DFT results

DFT (r2SCAN) run on Ba2Ru7O18 (P-1), (010) surface, ending in half a plane of RuO2 over O finished: Δz of surface Ru (positive away from the slab center) = -0.13 Å